Calculated properties

We ran r2SCAN+rVV10 on Tl3PS4 [Pnma] and found that its electron effective mass is 1.40 m_0.